DFT results

Calculations on CsPbPS4 in Pnma, orthorhombic with HSE06 hybrid DFT yield a calculated direct band gap of 3.27 eV.